Simulation summary

Formula, Space group, Case, Method, Result, lab value
InNaSn, P63mc, -, r2SCAN, mass per unit volume 5.29 g/cm^3; E_coh per atom 2.53 eV per atom; Fermi-level density of states 0.07 per eV per atom, -
AlMgO4Rh, Imma, -, r2SCAN, mass per unit volume 5.15 g/cm^3; energy above the convex hull of competing phases 39 meV per atom; E_coh per atom 5.51 eV per atom, -
Ga2HgS2, P-6m2, -, r2SCAN+rVV10, mass per unit volume 5.69 g/cm^3; energy above the convex hull of competing phases 38 meV per atom; E_coh per atom 3.17 eV per atom, -
BMoO3, R-3c, -, r2SCAN, mass per unit volume 5.13 g/cm^3; energy above the convex hull of competing phases 56 meV per atom; E_coh per atom 6.23 eV per atom, -
(NO)F·3HF, Cc, -, r2SCAN+rVV10, mass per unit volume 2.02 g/cm^3; energy above the convex hull of competing phases -31 meV per atom; E_coh per atom 3.34 eV per atom, -
Sr9O7, P-3m1, -, r2SCAN+rVV10, mass per unit volume 4.57 g/cm^3; energy above the convex hull of competing phases 63 meV per atom; E_coh per atom 4.94 eV per atom; Fermi-level density of states 0.17 per eV per atom, -
CoMnNi6, Fm-3m, -, r2SCAN, mass per unit volume 8.89 g/cm^3; energy above the convex hull of competing phases 3 meV per atom; E_coh per atom 4.57 eV per atom; Fermi-level density of states 0.84 per eV per atom, -
AgPPt5, P4/mmm, -, r2SCAN+rVV10, mass per unit volume 17.21 g/cm^3; E_coh per atom 5.50 eV per atom; Fermi-level density of states 0.72 per eV per atom, -
Ag2HgSiTe4, Pc, -, r2SCAN, mass per unit volume 6.28 g/cm^3; energy above the convex hull of competing phases -9 meV per atom; E_coh per atom 2.64 eV per atom, -
Cr3Mg10S13, R3, -, r2SCAN, mass per unit volume 3.02 g/cm^3; energy above the convex hull of competing phases 26 meV per atom; E_coh per atom 4.00 eV per atom, -
Na7C8S3, Pmm2, -, r2SCAN, mass per unit volume 1.89 g/cm^3; energy above the convex hull of competing phases 56 meV per atom; E_coh per atom 4.88 eV per atom; Fermi-level density of states 0.14 per eV per atom, -
RuBeGe, P4/nmm, -, r2SCAN, mass per unit volume 8.14 g/cm^3; E_coh per atom 4.82 eV per atom; Fermi-level density of states 0.075 per eV per atom, -
CoFLiO4P, P-1, -, r2SCAN+U, mass per unit volume 3.50 g/cm^3; energy above the convex hull of competing phases 18 meV per atom, -
SiTe2, I-42d, -, r2SCAN, mass per unit volume 4.53 g/cm^3; energy above the convex hull of competing phases 7 meV per atom; E_coh per atom 3.17 eV per atom, SiTe2 (phase not stated): density = 4.39 g/cm³
Sc3Zr2Mo4C9, R-3m, -, r2SCAN, mass per unit volume 6.56 g/cm^3; energy above the convex hull of competing phases 10 meV per atom; E_coh per atom 6.90 eV per atom; Fermi-level density of states 0.42 per eV per atom, -
La7Mo7O30, R-3, -, r2SCAN+U, mass per unit volume 6.09 g/cm^3; energy above the convex hull of competing phases 1 meV per atom, -
Ca3N2, R-3c, -, r2SCAN, mass per unit volume 2.72 g/cm^3; energy above the convex hull of competing phases 17 meV per atom; E_coh per atom 4.10 eV per atom, Ca3N2 (Ia-3): density = 2.63 g/cm³ (288 to 298 K)
B6IrMo5, Amm2, no spin, r2SCAN, mass per unit volume 9.91 g/cm^3; E_coh per atom 6.43 eV per atom; Fermi-level density of states 0.412 per eV per atom, -
B2 MnNi, Pm-3m, -, r2SCAN, mass per unit volume 7.58 g/cm^3; energy above the convex hull of competing phases -66 meV per atom; E_coh per atom 4.22 eV per atom; Fermi-level density of states 0.50 per eV per atom, -
P2Ru3STi3, P-6, -, r2SCAN+rVV10, mass per unit volume 7.39 g/cm^3; energy above the convex hull of competing phases 94 meV per atom; E_coh per atom 6.03 eV per atom; Fermi-level density of states 0.39 per eV per atom, -
F3Sn, R-3c, -, r2SCAN+rVV10, mass per unit volume 3.79 g/cm^3; energy above the convex hull of competing phases 194 meV per atom; E_coh per atom 3.95 eV per atom; Fermi-level density of states 0.17 per eV per atom, -
KO6SrTaTi, F-43m, -, r2SCAN, mass per unit volume 6.07 g/cm^3; energy above the convex hull of competing phases 17 meV per atom; E_coh per atom 6.41 eV per atom, -
Ba2FO4RbSi, I4/mcm, -, r2SCAN, mass per unit volume 5.13 g/cm^3; E_coh per atom 5.54 eV per atom, -
BaCs4KNi6O12, P-1, -, r2SCAN+U, mass per unit volume 5.03 g/cm^3, -